{"formula": "niobium tungsten titanium oxide NbWTi₂O₈", "sg": "Immm", "case": "+4.5% [100] uniaxial strain", "xc": "DFT (r2SCAN)", "volume [Å³/atom]": 11.2}
{"formula": "Co6AuGe4", "sg": "R-3m", "xc": "DFT (PBE)", "net magnetic moment [μB/atom]": 0.00}
{"formula": "SnSi₅C₂Ge₄", "sg": "Cm", "xc": "PET-OMat-S (machine-learned potential)", "volume [Å³/atom]": 18.5}
{"formula": "B2 CoGa", "xc": "DFT-LDA", "density of states within about 0.2 eV of the Fermi level [states/eV per atom]": 0.580, "mean Fermi velocity [10⁵ m/s]": 2.874}
{"formula": "Sn3Ge5", "sg": "Pm", "case": "+1% biaxial strain in the (001) plane", "xc": "GFN1-xTB (tight binding)", "volume [Å³/atom]": 27.6}
{"formula": "rubidium lithium copper bromide RbLiCuBr₄", "sg": "I-4m2", "xc": "DFT (r2SCAN)", "density of states within about 0.2 eV of the Fermi level [states/eV per atom]": 0.381}
{"formula": "indium gallium oxide InGaO₃", "sg": "R-3", "case": "(0001) plane strained biaxially by +1.2%", "xc": "DFT (PBE)", "strain normal to the (0001) plane [%]": -0.965}
{"formula": "Ag₂ZnC₄N₄S₄", "sg": "C2/c", "case": "+0.75% [100] uniaxial strain", "xc": "DFT (PBEsol)", "longest distance from C to its first shell of neighbours [Å]": 1.178, "mean transverse strain [%]": -0.354}